the aqueous oxidation of the Si-Si bond of SiH2(OH)-Si(OH)3 (a cluster model of silicon) by HO2⁻, 3 further explicit waters, etchant at 1 mol/L, multistep oxidation
functional: ωB97M-V/SMD//B3LYP-D4
remark: this method missed its lab check
gas-phase electronic energy term in the Gibbs free energy barrier ΔG‡ at 25 °C: 85.2 kJ/mol
solvation contribution to the Gibbs free energy of activation (implicit solvent, 25 °C): -49.4 kJ/mol
vibrational zero-point term in the activation Gibbs energy at T = 25 °C: -5.4 kJ/mol
thermal contribution to the activation enthalpy (excluding zero-point energy) at 25 °C: -0.3 kJ/mol
−TΔS‡ at 25 °C: 2.8 kJ/mol

aqueous cleavage of the Si-O bond of Si(OH)3-OAl(OH)3⁻ (a cluster model of a silicate of Al) by HF with H3O⁺, associative mechanism, 3 additional explicit waters, preformed etchant complex at 1 mol/L
functional: ωB97M-V/SMD//B3LYP-D4
remark: this method missed its lab check; the metal has fewer neighbors than in many solids, so may react far more easily than its film; the metal may hold too few waters; forms with a further bridge, which can be much lower, were left out
gas-phase electronic energy term in the Gibbs free energy barrier ΔG‡ at 25 °C: 50.4 kJ/mol
solvation contribution to the Gibbs free energy of activation (implicit solvent, 25 °C): -15.0 kJ/mol
vibrational zero-point term in the activation Gibbs energy at T = 25 °C: 6.9 kJ/mol
thermal contribution to the activation enthalpy (excluding zero-point energy) at 25 °C: -4.9 kJ/mol
−TΔS‡ at 25 °C: 12.2 kJ/mol

oxidation of the Si-Si bond in the silicon cluster model SiH2(OH)-SiF3 by H2O2 in aqueous solution, explicit solvation by 3 extra waters, 1 molar etchant, oxidation in more than one elementary step
functional: ωB97M-V/SMD//B3LYP-D4
remark: this method missed its lab check
gas-phase electronic energy term in the Gibbs free energy barrier ΔG‡ at 25 °C: -38.6 kJ/mol
solvation contribution to the Gibbs free energy of activation (implicit solvent, 25 °C): 28.3 kJ/mol
vibrational zero-point term in the activation Gibbs energy at T = 25 °C: 2.9 kJ/mol
thermal contribution to the activation enthalpy (excluding zero-point energy) at 25 °C: -3.7 kJ/mol
−TΔS‡ at 25 °C: 61.6 kJ/mol

aqueous cleavage of the Si-H bond of SiH-H on an edge of a ten-atom cage cut from silicon and capped with H, as on a (100) face (a cluster model of silicon) by F⁻, associative pathway, 3 additional explicit waters, etchant concentration 1 mol/L
functional: ωB97M-V/SMD//B3LYP-D4
remark: this method missed its lab check
gas-phase electronic energy term in the Gibbs free energy barrier ΔG‡ at 25 °C: -19.0 kJ/mol
solvation contribution to the Gibbs free energy of activation (implicit solvent, 25 °C): 75.3 kJ/mol
vibrational zero-point term in the activation Gibbs energy at T = 25 °C: 2.5 kJ/mol
thermal contribution to the activation enthalpy (excluding zero-point energy) at 25 °C: -1.9 kJ/mol
−TΔS‡ at 25 °C: 61.4 kJ/mol